Calculated properties

Rh2 S5 Zr1 (P-3m1); r2SCAN+rVV10; density: 4.63 g/cm³; energy above competing phases: 176 meV/atom; cohesive energy: 5.03 eV/atom
BiScSnO5 (C2/c); r2SCAN+rVV10; theoretical least direct gap: 2.72 eV
La2 O2 Se1(001) surface (I4/mmm); r2SCAN+rVV10 (remark: may be polar); surface energy: 2.11 J/m²
N3 Si1 Ta1 (P6_3/mmc); r2SCAN; magnetic moment: 0.00 μB per atom